* the reaction CH3C* → CH2C* + H* on Ir(111): harmonic transition-state theory on optB88-vdW//rev-vdW-DF2 (remark: the same calculation in rev-vdW-DF2 missed its lab check on barriers) log10 of the forward rate constant in s⁻¹ (200 °C) 3.0, log10 of the forward rate constant in s⁻¹ (300 °C) 4.7, log10 of the forward rate constant in s⁻¹ (400 °C) 5.9, log10 of the backward rate constant in s⁻¹ (300 °C, per site at unit coverages) 6.4
* the reaction CH3CH(CH3)NH2* → CH3CH(CH3)NH* + H* on Ni/Si-terminated NiSi(111): harmonic transition-state theory on RPBE//rev-vdW-DF2 log10 of the forward rate constant in s⁻¹ (200 °C) 5.6, log10 of the forward rate constant in s⁻¹ (300 °C) 6.8, log10 of the forward rate constant in s⁻¹ (400 °C) 7.7, log10 of the backward rate constant in s⁻¹ (300 °C, per site at unit coverages) 2.7, log10 of the reaction probability per collision from the gas (300 °C) -4.1
* I loss from cyclic CH(SiI)CHCHCHCH* to cyclic CH(Si)CHCHCHCH* and adsorbed I on Si-terminated NbSi2(10-12): harmonic transition-state theory on RPBE//rev-vdW-DF2 log10 of the forward rate constant in s⁻¹ (200 °C) 12.5, log10 of the forward rate constant in s⁻¹ (300 °C) 12.9, log10 of the forward rate constant in s⁻¹ (400 °C) 13.1, log10 of the backward rate constant in s⁻¹ (300 °C, per site at unit coverages) 5.9
* elementary step Al(N(CH3)2)2* + CoCl2* → Al(N(CH3)2)2Cl* + CoCl* on CoAl(110) with mixed Al/Co termination: harmonic transition-state theory on rev-vdW-DF2 (remark: this method missed its lab check on barriers; a lower minimum lies just before the saddle) log10 of the forward rate constant in s⁻¹ (200 °C, per site at unit coverages) 7.7, log10 of the forward rate constant in s⁻¹ (300 °C, per site at unit coverages) 8.6, log10 of the forward rate constant in s⁻¹ (400 °C, per site at unit coverages) 9.2
* fragmentation of surface-bound SiHOCH(CH2N(CH3)2)(CH3) into SiH and 1-dimethylamino-2-propanolate (dmap) adsorbates on δ-Ni2Si(100) with nickel termination (lattice constants b < a < c), dmap: 1-dimethylamino-2-propoxide: harmonic transition-state theory on r²SCAN+rVV10//rev-vdW-DF2 (remark: the same calculation in rev-vdW-DF2 missed its lab check on barriers) log10 of the forward rate constant in s⁻¹ (200 °C) 4.6, log10 of the forward rate constant in s⁻¹ (300 °C) 6.0, log10 of the forward rate constant in s⁻¹ (400 °C) 7.0, log10 of the backward rate constant in s⁻¹ (300 °C, per site at unit coverages) 5.9
* SiCl(CH3)2* dissociation to Si(CH3)2* + Cl* at the (0001) surface of ruthenium: harmonic transition-state theory on optB88-vdW//rev-vdW-DF2 (remark: the same calculation in rev-vdW-DF2 missed its lab check on barriers) log10 of the forward rate constant in s⁻¹ (200 °C) 12.5, log10 of the forward rate constant in s⁻¹ (300 °C) 12.6, log10 of the forward rate constant in s⁻¹ (400 °C) 12.6, log10 of the backward rate constant in s⁻¹ (300 °C, per site at unit coverages) 8.1
* H-elimination step cyclo[CH2CH2CH2CH2CH2CH2]* → cyclo[CH2CH2CH2CH2CH2CH]* + H* on an Mo(111) slab: harmonic transition-state theory on RPBE//rev-vdW-DF2 (remark: the reactant is unbound in this method, so this means little) log10 of the forward rate constant in s⁻¹ (200 °C) 5.8, log10 of the forward rate constant in s⁻¹ (300 °C) 7.0, log10 of the forward rate constant in s⁻¹ (400 °C) 7.8
* decomposition of surface-bound CCHCHC to 2 surface-bound CHC fragments on aluminum/iridium-terminated IrAl(110): harmonic transition-state theory on rev-vdW-DF2 (remark: this method missed its lab check on barriers) log10 of the forward rate constant in s⁻¹ (200 °C) -5.3, log10 of the forward rate constant in s⁻¹ (300 °C) -1.9, log10 of the forward rate constant in s⁻¹ (400 °C) 0.4, log10 of the backward rate constant in s⁻¹ (300 °C, per site at unit coverages) 2.8
* dissociation of Al(N(CH3)2)(Me-amd)* into Al(Me-amd)* and N(CH3)2* on Al/Sc-terminated Al3Sc(111), Me-amd: N,N'-dimethylacetamidinate: harmonic transition-state theory on optB88-vdW//rev-vdW-DF2 (remark: the same calculation in rev-vdW-DF2 missed its lab check on barriers) log10 of the forward rate constant in s⁻¹ (200 °C) 0.2, log10 of the forward rate constant in s⁻¹ (300 °C) 2.4, log10 of the forward rate constant in s⁻¹ (400 °C) 4.0, log10 of the backward rate constant in s⁻¹ (300 °C, per site at unit coverages) 9.1
* the reaction CH3CHCH* → CH2CHCH* + H* on Si-terminated tetragonal WSi2(112): harmonic transition-state theory on RPBE//rev-vdW-DF2 log10 of the forward rate constant in s⁻¹ (200 °C) 2.0, log10 of the forward rate constant in s⁻¹ (300 °C) 3.7, log10 of the forward rate constant in s⁻¹ (400 °C) 4.9, log10 of the backward rate constant in s⁻¹ (300 °C, per site at unit coverages) 5.5
* *CH2CH + *O → *CH2C + *OH on Co(0001): harmonic transition-state theory on rev-vdW-DF2 (remark: this method missed its lab check on barriers) log10 of the forward rate constant in s⁻¹ (200 °C, per site at unit coverages) 3.4, log10 of the forward rate constant in s⁻¹ (300 °C, per site at unit coverages) 5.2, log10 of the forward rate constant in s⁻¹ (400 °C, per site at unit coverages) 6.4, log10 of the backward rate constant in s⁻¹ (300 °C, per site at unit coverages) 5.0
* reaction Al(dmap)Cl2* → Al(dmap)Cl* + Cl* on Al-terminated θ-CuAl2(001), dmap: 1-dimethylamino-2-propoxide: harmonic transition-state theory on RPBE//rev-vdW-DF2 log10 of the forward rate constant in s⁻¹ (200 °C) 10.1, log10 of the forward rate constant in s⁻¹ (300 °C) 10.6, log10 of the forward rate constant in s⁻¹ (400 °C) 10.9, log10 of the backward rate constant in s⁻¹ (300 °C, per site at unit coverages) 8.4, log10 of the reaction probability per collision from the gas (300 °C) -3.9
* the reaction Ni(CH2CHCH2)(Cp)* → Ni(cyclo[CCHCHCHCH])(CH2CHCH2)* + H* on Si-terminated NiSi2(111) precovered with 5.2 I per nm², 1.15 nm² cell: harmonic transition-state theory on RPBE//rev-vdW-DF2 (remark: the surface itself rearranges; DFT didn't follow the whole path; may be too fast, as any rise to the separated fragments isn't counted; the reactant is unbound in this method, so this means little) log10 of the forward rate constant in s⁻¹ (200 °C) -20.7, log10 of the forward rate constant in s⁻¹ (300 °C) -15.0, log10 of the forward rate constant in s⁻¹ (400 °C) -10.9
* breakdown of SiH3SiH2 already adsorbed on Co/Si-terminated CoSi2(110) into SiH3* and SiH2*: harmonic transition-state theory on rev-vdW-DF2 (remark: this method missed its lab check on barriers; a bond is so stretched that an adsorbate may be little more than its pieces; the barrier may be far too high, as the path may not begin at the reactant's lowest pose; an earlier saddle may be higher) log10 of the forward rate constant in s⁻¹ (200 °C) 6.9, log10 of the forward rate constant in s⁻¹ (300 °C) 7.9, log10 of the forward rate constant in s⁻¹ (400 °C) 8.6
* reaction B2* → 2 B* on Ru/Si-terminated CsCl-type RuSi(110): harmonic transition-state theory on optB88-vdW//rev-vdW-DF2 (remark: the same calculation in rev-vdW-DF2 missed its lab check on barriers) log10 of the forward rate constant in s⁻¹ (200 °C) 6.8, log10 of the forward rate constant in s⁻¹ (300 °C) 7.9, log10 of the forward rate constant in s⁻¹ (400 °C) 8.7, log10 of the backward rate constant in s⁻¹ (300 °C, per site at unit coverages) 10.7
* reaction Rh(MeCp)(chd)* → Rh(cyclo[CH2CHCHCHCHCH])(MeCp)* + H* on Rh(111), chd: 1,3-cyclohexadiene: harmonic transition-state theory on r²SCAN+rVV10//rev-vdW-DF2 (remark: the same calculation in rev-vdW-DF2 missed its lab check on barriers; the slab's lower magnetic state isn't used) log10 of the forward rate constant in s⁻¹ (200 °C) 5.7, log10 of the forward rate constant in s⁻¹ (300 °C) 7.0, log10 of the forward rate constant in s⁻¹ (400 °C) 7.8, log10 of the backward rate constant in s⁻¹ (300 °C, per site at unit coverages) -16.2, log10 of the reaction probability per collision from the gas (300 °C) 0.0
* bond scission in CH2CH* giving CH2* and CH* on C49-TiSi2(021) terminated by Si atoms (lattice constants a < c < b): harmonic transition-state theory on optB88-vdW//rev-vdW-DF2 (remark: the same calculation in rev-vdW-DF2 missed its lab check on barriers; the barrier may be too low, as DFT didn't follow the whole path) log10 of the forward rate constant in s⁻¹ (200 °C) 4.3, log10 of the forward rate constant in s⁻¹ (300 °C) 5.8, log10 of the forward rate constant in s⁻¹ (400 °C) 6.9, log10 of the backward rate constant in s⁻¹ (300 °C, per site at unit coverages) 2.5
* the reaction CH2CO* → CH2C* + O* on Ni(111): harmonic transition-state theory on optB88-vdW//rev-vdW-DF2 (remark: the same calculation in rev-vdW-DF2 missed its lab check on barriers) log10 of the forward rate constant in s⁻¹ (200 °C) 2.4, log10 of the forward rate constant in s⁻¹ (300 °C) 4.2, log10 of the forward rate constant in s⁻¹ (400 °C) 5.5, log10 of the backward rate constant in s⁻¹ (300 °C, per site at unit coverages) 0.0, log10 of the reaction probability per collision from the gas (300 °C) -2.0
* surface reaction cyclo[CH2CH2CH2CH2CH2](ads) → cyclo[CH2CH2CH2CH2CH](ads) + H(ads) on CoSi(100) with mixed Co/Si termination: harmonic transition-state theory on RPBE//rev-vdW-DF2 (remark: the reactant is unbound in this method, so this means little) log10 of the forward rate constant in s⁻¹ (200 °C) 3.9, log10 of the forward rate constant in s⁻¹ (300 °C) 5.4, log10 of the forward rate constant in s⁻¹ (400 °C) 6.4
* SiI3N(CH3)2(a) → N(CH3)2(a) + SiI3(a) at the Si-terminated Mo3Si(110) surface: harmonic transition-state theory on rev-vdW-DF2 (remark: this method missed its lab check on barriers; an adsorbate has partly split) log10 of the forward rate constant in s⁻¹ (200 °C) 9.8, log10 of the forward rate constant in s⁻¹ (300 °C) 10.4, log10 of the forward rate constant in s⁻¹ (400 °C) 10.8
* breakdown of CHCHCHCHCH already adsorbed on Al/Rh-terminated RhAl(110) into CHCHCH* and C2H2*: harmonic transition-state theory on RPBE//rev-vdW-DF2 log10 of the forward rate constant in s⁻¹ (200 °C) 4.0, log10 of the forward rate constant in s⁻¹ (300 °C) 5.7, log10 of the forward rate constant in s⁻¹ (400 °C) 6.9, log10 of the backward rate constant in s⁻¹ (300 °C, per site at unit coverages) 4.5
* the reaction Al(C2H5)(acac)* → Al(C2H5)* + acac* on Al/Ni-terminated NiAl(110), acac: acetylacetonate: harmonic transition-state theory on optB88-vdW//rev-vdW-DF2 (remark: the same calculation in rev-vdW-DF2 missed its lab check on barriers) log10 of the forward rate constant in s⁻¹ (200 °C) 1.5, log10 of the forward rate constant in s⁻¹ (300 °C) 3.5, log10 of the forward rate constant in s⁻¹ (400 °C) 5.0, log10 of the backward rate constant in s⁻¹ (300 °C, per site at unit coverages) 10.5
* CH3C* dissociation to CH2C* + H* on the Ti5Si3(0001) surface exposing both Si and Ti: harmonic transition-state theory on rev-vdW-DF2 (remark: this method missed its lab check on barriers; the program warned about an electronic state; the barrier may be too low, as DFT didn't follow the whole path) log10 of the forward rate constant in s⁻¹ (200 °C) 5.9, log10 of the forward rate constant in s⁻¹ (300 °C) 7.2, log10 of the forward rate constant in s⁻¹ (400 °C) 8.1, log10 of the backward rate constant in s⁻¹ (300 °C, per site at unit coverages) -0.4
* reaction Ta((CH3)3CN)(N(CH3)2)2(NH3)* → Ta((CH3)3CN)(N(CH3)2)(NH3)* + N(CH3)2* on N-terminated ε-TaN(10-11): harmonic transition-state theory on rev-vdW-DF2 (remark: this method missed its lab check on barriers; the barrier may be too low, as DFT didn't follow the whole path) log10 of the forward rate constant in s⁻¹ (200 °C) 7.5, log10 of the forward rate constant in s⁻¹ (300 °C) 8.6, log10 of the forward rate constant in s⁻¹ (400 °C) 9.4, log10 of the backward rate constant in s⁻¹ (300 °C, per site at unit coverages) -2.0